Computed values

compound & symmetry & case & functional & result \\
\hline
SrAl$_4$Ga$_2$ & Pmm2, no. 25 & - & optB88-vdW & DOS near E$_F$ (about ±0.4 eV) 0.301 states/eV per atom \\
TiVC & I4$_1$md, no. 109 & - & mBEEF & DOS near E$_F$ (about ±0.4 eV) 0.664 states/eV per atom \\
La$_3$Ag$_5$Zn$_6$ & C2/m, no. 12 & neutral carbon at an interstitial site ($\mathrm{C_{i}}$), 28-atom cell & HSE06 & DOS near E$_F$ (about ±0.4 eV) 0.422 states/eV per atom \\
Zr3S & I-4 & - & PBEsol & DOS near E$_F$ (about ±0.4 eV) 0.808 states/eV per atom; G$_{VRH}$ 58.61 GPa; E$_{VRH}$ 152.6 GPa; C11 200.1 GPa; C12 101.4 GPa; C13 80.10 GPa \\